Computed values

[r²SCAN, of the electrons alone, at long wavelengths] FrLaO₂ in R3̄m: refractive index = 1.999, birefringence = 0.082
[r²SCAN, of the electrons alone] GeC₄ in I4₁/a: refractive index = 2.697, birefringence = 0.014
[r²SCAN, of the electrons alone, at long wavelengths] Mg₆V₄As₂O₂₁ in C2/m: refractive index = 1.910, birefringence = 0.175
[r²SCAN, of the electrons alone, at long wavelengths] NaLiTeO₄ in P2/m: refractive index = 1.688, birefringence = 0.302
[r²SCAN, of the electrons alone, at long wavelengths] BaCaSiO₄ in P3m1: refractive index = 1.793, birefringence = 0.051
[r²SCAN, of the electrons alone, at long wavelengths] Mg₂ThSiN₄ in I4̄2m: refractive index = 2.453, birefringence = 0.029
[r²SCAN, of the electrons alone, at long wavelengths] K₂Nb₂Si₃O₁₂ in C2/c: refractive index = 1.833, birefringence = 0.015
[r²SCAN, of the electrons alone, at long wavelengths] BaMg₂(PO₄)₂ in P2₁/c: refractive index = 1.551, birefringence = 0.007